First-principles data

compound	symmetry	system	functional	remark	result
reidite (zirconium silicate)	I4₁/a, #88	Si vacancy, in the growth that favours it most	r2SCAN with HSE06 band edges	further charges may be stable	defect formation energy of the -2 charge state for EF at the valence band edge 10.89 eV; defect formation energy of the -3 charge state for EF at the valence band edge 13.28 eV; defect formation energy of the -4 charge state for EF at the valence band edge 15.55 eV
SrLaGaO4	I4mm	O vacancy, site 4b at 0 0.5 0.15	r2SCAN with HSE06 band edges	further charges may be stable	PL band width W(300 K) for hole capture by the +1 state 0.63 eV
tetragonal HfBa₂O₄	I4/mmm, #139	Al-on-Hf substitution	HSE06	-	(0/1−) charge transition level above the VBM 0.79 eV; (0/1−) charge transition level below the CBM 4.07 eV
orthorhombic PtMg₂Y	Cmcm, #63	(0 1 0) slab, terminated by Y over 2 Mg	r²SCAN	-	work function 2.91 eV
orthorhombic MgBi₂O₅	Pbca, #61	H interstitial	DD-RSH-CAM	further charges may be stable	(1+/1−) charge transition level above the VBM 1.93 eV; (1+/1−) charge transition level below the CBM 0.46 eV
lanthanum hafnate pyrochlore	-	Hf vacancy	r2SCAN with HSE06 band edges	-	unpaired-electron count n_unp at a net charge of +4 2; unpaired-electron count n_unp at a net charge of +1 1; unpaired-electron count n_unp at a net charge of 0 0.00; unpaired-electron count n_unp at a net charge of -1 1; unpaired-electron count n_unp at a net charge of -2 0.00; unpaired-electron count n_unp at a net charge of -4 0.00
B-niobium pentoxide	C2/c, #15	C-on-Nb substitution	HSE06	-	(3+/1−) charge transition level above the VBM 1.86 eV; (3+/1−) charge transition level below the CBM 2.24 eV
tetragonal CuZr₂	I4/mmm, #139	(1 0 1) slab, terminated by half a layer of Cu over Zr	r²SCAN	-	isotropic surface stress f (tensile positive) 1.8 N/m
hexagonal Tb₅Sb₃	P6₃/mcm, #193	(0001) slab, terminated by half a layer of Tb over Tb₃Sb₃	r2SCAN+rVV10	-	outward relaxation of surface Tb atoms relative to the slab center -0.05 angstrom
tetragonal Sr₂TeF₂	I4/mmm, #139	F on the Te site, in the growth that favours it most	r2SCAN with HSE06 band edges	-	defect formation energy of the +1 charge state for EF at the valence band edge -1.09 eV; defect formation energy of the 0 charge state for EF at the valence band edge 1.13 eV; defect formation energy of the -1 charge state for EF at the valence band edge 4.09 eV
α-quartz germanium dioxide	-	defect pair of an Y-on-Ge substitution and an O vacancy	HSE06	the host may rearrange around Y_Ge–v_O(-1)	(1+/1−) charge transition level above the VBM 3.67 eV; (1+/1−) charge transition level below the CBM 1.80 eV
tetragonal Sn₈Ba₁₃Si₆As₂₂	I4̄2m, #121	Sn vacancy, in the growth that favours it most	r2SCAN+rVV10 with HSE06 band edges	-	defect formation enthalpy with the Fermi energy at midgap 1.28 eV
NiₓCu₁₋ₓWO₄ (x = 0.5)	P2/c, #13	chemically disordered alloy	r2SCAN+U	-	E_form -1.83 eV atom⁻¹
zinc-blende CdTe	F-43m	Te vacancy	HSE06	-	metastable (1+/0) charge transition level above the VBM 0.62 eV; metastable (1+/0) charge transition level below the CBM 0.89 eV
monoclinic ordered Hf₀.₅Zr₀.₅S₂	C2/m, #12	-	HSE06	-	calculated monolayer band gap 2.02 eV
tetragonal K₃O₃N	I4cm, #108	(3 1 0) slab, terminated by O over half a layer of N and K, from the bulk band edges	HSE06	-	VBM depth below vacuum 3.17 eV
orthorhombic Cd₂MgS₃	Imm2, #44	S vacancy, site 4d at 0 0.16 0.24, in the growth that favours it most	r2SCAN with HSE06 band edges	-	defect formation enthalpy with the Fermi energy at midgap 1.47 eV
tetragonal ordered PbZr₀.₂₅Ti₀.₇₅O₃	I4mm, #107	O vacancy, site 4b at 0 0.5 0.07, in the growth that favours it most	r2SCAN with HSE06 band edges	-	defect formation enthalpy with the Fermi energy at midgap 0.73 eV
monoclinic strontium thiocyanate	C2/c, #15	O-on-N substitution	r2SCAN with HSE06 band edges	-	unpaired-electron count n_unp at a net charge of +1 0.00; unpaired-electron count n_unp at a net charge of 0 1; unpaired-electron count n_unp at a net charge of -1 0.00
orthorhombic LuSeAt	Pmmn, #59	-	HSE06	-	calculated monolayer band gap 2.92 eV
monoclinic BeSiAsP	Cc, #9	(0 1 0) slab, terminated by BeP over SiAs, from the bulk band edges	r²SCAN	-	VBM depth below vacuum 5.55 eV
monoclinic V₃O₅F₃	Cc, #9	(0 1 0) slab, terminated by F over F and 2 O	r2SCAN+U	-	energy of occupied surface states above the valence band maximum 0.36 eV; isotropic surface stress f (tensile positive) -0.8 N/m
cubic ordered ZnSe₀.₈₇₅S₀.₁₂₅	F4̄3m, #216	S vacancy	HSE06	-	(2+/0) charge transition level above the VBM 1.49 eV; (2+/0) charge transition level below the CBM 0.97 eV
SrBi6O4(PO4)4	P-1	neutral P vacancy, site 2i at 0.35 0.4 0.26, P-rich	r²SCAN	-	formation energy 11.96 eV